Calculated properties

Task: estimate the r²SCAN result for Y₅Ge₄ (space group Cmce, no. 64) (at 300 K).
Answer: phonon frequency below which 50% of the heat is carried 52 cm^-1 and phonon frequency below which 90% of the heat is carried 132 cm^-1